Calculated properties

## CdPtGe2O4 (space group Cm)
r²SCAN+rVV10 results
remark: doubtful: it includes the strain energy of another functional's geometry
formation energy: -0.9 eV per atom

## beta-quartz germania
PBEsol results
formation energy: -1.5 eV per atom
expt.: GeO2 (amorphous): formation enthalpy = -128.3 kcal/mol (298 K, glass)

## LaVMo2 (space group P2/m)
PBE results
remark: doubtful: it includes the strain energy of another functional's geometry
formation energy: 0.5 eV per atom

## Ge2Si3C5 (space group R3m)
PBE results
formation energy: 0.1 eV per atom

## trigonal VBGe$_2$ (space group P3m1, trigonal)
PBEsol results
formation energy: 0.3 eV per atom

## monoclinic Cd$_2$Hg$_2$Se$_3$Te (space group Pm, monoclinic)
r2SCAN results
remark: doubtful: it includes the strain energy of another functional's geometry
formation energy: -0.5 eV per atom

## hexagonal PbHCl (space group P6$_3$/mmc, hexagonal)
PBE results
formation energy: -0.4 eV per atom

## trigonal CSiO$_4$ (space group P$\bar{3}$m1, trigonal)
r2SCAN results
formation energy: -1.5 eV per atom